When the reaction CH3* + H* → CH4(g) (recombinative desorption) at two neighbouring top atoms (Si-CH3 and Si-H) on otherwise hydrogen-terminated Si(111) surface (calculated in a cell of 1.15 square nanometers) is calculated with r2SCAN+rVV10 (remark: a state with two lone dangling bonds may have a lower, spin-polarized form), the zero-point correction to the reaction energy (to the separated products) is 0.00 eV.
When the etch step (*Ge)(*GeF)(*Si)SiF + F2(g) → (*Ge)(*Si)SiF2 + *GeF2 (F2 breaking the Si-Ge dimer bond) on Si₀.₅Ge₀.₅(100)-(2×1) with its dimer atoms each bearing one F (bonded neighbors of one Si in the initial state: F (1.59 Å), Si (2.36 Å), Ge (2.39 Å), Ge (2.47 Å), lateral cell area 1.22 nm²) is calculated with r2SCAN+rVV10 (remark: one random arrangement of the alloy), the difference in zero-point vibrational energy between the product and the separated reactants is 0.07 eV.